[GGA-PBE] monoclinic MoFeB8 in C2/m, no. 12, under uniaxial strain of -2.25% in the [010] direction: cell volume per atom = 7.8 Å3/atom